Computed values

We ran r²SCAN+rVV10 on WMo3Te4Se4 (space group P3m1) and found that its ΔH_f is -0.46 eV atom⁻¹. We ran DFT-HSE06 on C19H18ClNO (space group P-1) and found that its calculated electronic band gap is 3.69 eV. We ran r²SCAN + spin-orbit coupling on InScTeSe (space group R3m) and found that its bandgap (r2SCAN, SOC included) is 0.00 eV. We ran DFT-r2SCAN on Ni2La2Ge (space group Immm) and found that its magnitude of C_Q(Ni) is 29.1 MHz, its maximum nickel nuclear quadrupole resonance (NQR) frequency is 14.6 MHz, its electric field gradient V_zz at Ge is -4.43 ×10²¹ V/m², its quadrupole asymmetry parameter for germanium is 0.31, its magnitude of C_Q(Ge) is 21.0 MHz and its maximum germanium nuclear quadrupole resonance (NQR) frequency is 3.47 MHz. When ScY2LaO (space group P4/mmm) is calculated with DFT-r2SCAN, the ρλ product along the least favorable axis is 29.2 ×10⁻¹⁶ Ω m². When AuIrSr2N (space group P4/mmm) is calculated with DFT-r2SCAN, the Im ε_inter at ħω = 0.5 eV is 7.7, the Im ε_inter at ħω = 0.75 eV is 5.0, the Im ε_inter at ħω = 1 eV is 11, the Im ε_inter at ħω = 1.25 eV is 7.9, the Im ε_inter at ħω = 1.5 eV is 8.7 and the Im ε_inter at ħω = 2 eV is 13. When BeSiSb2 (space group I-42d) is calculated with GW (G0W0 from r²SCAN), the calculated electronic band gap is 1.11 eV. When ULa3Cs4Se8 (space group R-3m) is calculated with r²SCAN+rVV10 shifted to the HSE06 gap, the n(E ⊥ c) at 589 nm is 2.32 and the refractive index at 589 nm for light polarized along c is 2.24. We ran r²SCAN+rVV10 on C14H14Br4O5 (space group P-1) and found that its shortest H–O distance is 0.97 Å, its shortest C–H distance is 1.08 Å, its shortest C–O distance is 1.34 Å, its closest C–C contact distance is 1.38 Å and its shortest C–Br distance is 1.89 Å. When Th4Cm3O14 (space group C2/m) is calculated with DFT-r2SCAN, the ΔH_f is -3.67 eV atom⁻¹. We ran DFT-r2SCAN on HfTiZn4 (space group Pmmm) and found that its size of the spin moment per titanium atom with spin-orbit interaction included is 0.64 μB. When Cs3Cr2SnCl9 (space group C2) is calculated with r²SCAN+U+rVV10, the size of the spin moment per chromium atom with spin-orbit interaction included is 3.45 μB and the total spin moment M_spin with spin–orbit coupling (SOC) is 8.00 μB per formula unit.